Calculated properties

With PBEsol, we obtain for Pt₂Co₃Fe₃ in Fmmm, #69 a polycrystalline longitudinal sound velocity of 5.208 km/s, a polycrystalline transverse sound velocity of 2.848 km/s and a Debye temperature from elastic wave velocities of 412.4 K.

Calculations on a (101)-oriented film of Zn₄Cu₄Ca (around 11 Å in thickness, indices relative to the ordered structure's axes) with v2-sregTM yield a WF of 4.24 eV.

With r²SCAN+rVV10, we obtain for the (0 1 0) osmium ditelluride surface in Pnnm, #58 (9.6-Å-thick slab) a WF of 4.90 eV.

With LDA, we obtain for Pd8AgGa2 in C2/m a density of electronic states g(E) within roughly 0.4 eV on either side of the Fermi level of 0.574 states/eV per atom.

With PET-OMat-S (machine-learned potential), we obtain for Ni3Cu4 in C2/m a lowest optical-branch frequency at the BZ center (negative for an imaginary mode) of 118.6 1/cm.

Calculations on the (110) surface of NaAgC2 in P4/mmm (7.9 Å film) with PBEsol+D3(BJ) yield an ionization potential of 5.56 eV.

With PBEsol, we obtain for a Ni substitutional on Pt (next to 3 Co, 3 Cu and 6 Pt) in Cu₃Pt₂Co₂ in R3m, #160 (x_Ni = 25%) a density of electronic states g(E) within roughly 0.4 eV on either side of the Fermi level of 0.893 states/eV per atom, a spin polarisation near the Fermi level of -57.54 %, a net magnetic moment of the simulation cell (spin only) of 7.337 μ_B and a highest spin magnetic moment among all atomic sites of 1.741 μ_B.

With HSE06, we obtain for the (010) surface of Ti4CoAl3 in Cm (6.0 Å film) a computed band-gap energy of 0.00 eV.

Calculations on a neutral O interstitial in ZnPd₉Nb₂ in P4/mmm, #123 (24-atom simulation cell) with r2SCAN yield a greatest distance moved by any host atom of 0.350 Å.

With HSE06, we obtain for a neutral K vacancy defect in Ag₂KSbSe₄ in I-42m, #121 (32-atom simulation cell) (remark: doubtful: the result may have an error that comes from the set-up or the analysis) a computed widest DOS gap near the Fermi level E_F of 0.842 eV.

Calculations on Ni2ZrGe2 in I4/mmm with HSE06 yield a computed band-gap energy of 0.00 eV.

With LDA, we obtain for the (1 1 0) W₂VGeSi₅ surface in I4mm, #107 (4.5-Å-thick slab) (remark: doubtful: it includes the strain energy of another functional's geometry) a surface energy σ of 2.48 J m-2.

Calculations on an In substitutional on Ga in GaCo₄Y₂Ge₃ in P-4m2, #115 (1/4 substitution) with r²SCAN+rVV10 yield a density of electronic states g(E) within roughly 0.4 eV on either side of the Fermi level of 0.715 states/eV per atom.

Calculations on GaRh₄LiO₈ in F-43m, #216 with DD-r²SCANH yield a computed widest DOS gap near the Fermi level E_F of 2.758 eV and a computed E_LUMO − E_HOMO of 2.758 eV.

Calculations on Cl substituting for C (next to 6 Zr) in Zr5TiC6 in P-1 (1 in 18) with PBEsol (remark: doubtful: it relaxed to a cell whose proportions differ from the given one's by over 8%) yield a density of electronic states g(E) within roughly 0.4 eV on either side of the Fermi level of 0.199 states/eV per atom.

With MACE-MPA-0 (machine-learned potential), we obtain for a Co substitutional on Ti in a sheet of TaZrTiSe₆ (1/4 substitution) a substitution energy of 3.27 eV.